Q: What does rev-vdW-DF2 give for O at a subsurface interstitial site of Rh(111) (1.8 O atoms/nm², most stable site up to 2.15 Å deep)?
A: The smallest of the three oxygen vibration frequencies in the rigid-lattice approximation is 510 cm^-1, the intermediate frequency among the three frozen-host vibrational modes of the oxygen atom is 510 cm^-1 and the frequency ν of the stiffest of the three localized O modes with the host held fixed is 634 cm^-1.